1. Cu2HgGeSeS3 (Cm): r²SCAN shifted to the HSE06 gap RI (long-wavelength limit) 3.06, ε_inf 9.34, refractive index at 589 nm 3.30, long-wavelength birefringence 0.124, optical anisotropy Δn (589 nm) 0.153, threshold energy for direct absorption of 1 per micrometer 0.96 eV